a Ga dangling bond (backed by three As) near the interface of HfO2 on GaAs(110), 1.0 Å into the GaAs from interface 1, the upper (110) face of GaAs against HfO2, total charge 0, reaction: Ga• + H2O → Ga-OH + H | RPBE (remark: one path at one site in one model; the released atom ends up bonded, not free; may include a change elsewhere in the stack; not checked against measurements) | energy of the transition state relative to the neutral dangling bond alone and H2O in the gas: 1.46 eV | energy of the final state relative to the neutral dangling bond alone and H2O in the gas: 0.37 eV
SiO2 on Si0.5Ge0.5(001) strained to Si, Si dangling bond (backed by two Si and one Ge, a centre of the Pb family) near the interface, 0.9 Å into the Si0.5Ge0.5 from interface 1, total charge 0, reaction: Si• + H2O → Si-OH + H | r2SCAN+rVV10 (remark: one path at one site in one model; the bonds that change differ from those named; the released atom ends up bonded, not free; may include a change elsewhere in the stack; not checked against measurements) | energy of the transition state relative to the neutral dangling bond alone and H2O in the gas: 0.49 eV | energy of the final state relative to the neutral dangling bond alone and H2O in the gas: -0.64 eV